PET-OMat, harmonic, on a structure that the potential relaxed and DFT didn't predicts that TaVH3 (tantalum vanadium hydride) (space group P4/nmm) (element: H) has an rms displacement of H along one axis at 298 K from a machine-learned potential of 0.129 angstrom.